Computed values

Calculations on SnSi$_3$C$_2$Ge$_2$ (space group Pmm2) with PBEsol yield a formation energy of 0.36 eV per atom. With PBE+D3(BJ), we obtain for SbVC$_2$ (space group R3m) a formation energy of 0.78 eV per atom. Calculations on CrLaO₂S (space group P4/mmm, No. 123) with PBE (remark: not the ground state) yield a formation energy of -1.97 eV per atom. Calculations on PbSi$_4$CGe$_4$ (space group R3m) with PET-MAD-S 1.6 (machine-learned potential) yield a formation energy of 0.37 eV per atom.